{"formula": "Ni23B6", "sg": "Fm-3m", "xc": "r2SCAN", "calculated band gap [eV]": 0.0}
{"formula": "YInBr4", "sg": "C2/m", "xc": "HSE06", "calculated band gap [eV]": 2.9}
{"formula": "KCuTiSe2S", "sg": "P21/m", "xc": "HSE06", "calculated band gap [eV]": 0.6}
{"formula": "(BIBr2)(BI3)", "sg": "Pm", "xc": "HSE06", "calculated band gap [eV]": 3.5}
{"formula": "lintisite (Na3LiTi2Si4O14·2H2O)", "xc": "HSE06", "calculated band gap [eV]": 5.4}
{"formula": "Tl2CaFeCl6", "sg": "P21/c", "xc": "r2SCAN+U+rVV10", "calculated band gap [eV]": 3.2}
{"formula": "K2GeVF6", "sg": "P-1", "xc": "HSE06", "calculated band gap [eV]": 3.5}
{"formula": "Rb2LiCuCl6", "sg": "Fm-3m", "xc": "HSE06", "calculated band gap [eV]": 1.2}
{"formula": "Na3LaAc2Te6", "sg": "C2/m", "xc": "HSE06", "calculated band gap [eV]": 2.2}
{"formula": "Mg4Pt5In", "sg": "P4/mmm", "xc": "r2SCAN", "calculated band gap [eV]": 0.0}
{"formula": "C24H40CoN2Si2", "sg": "P-1", "xc": "HSE06", "calculated band gap [eV]": 2.3}
{"formula": "TlGeBr2Cl", "sg": "Cm", "xc": "HSE06", "calculated band gap [eV]": 1.4}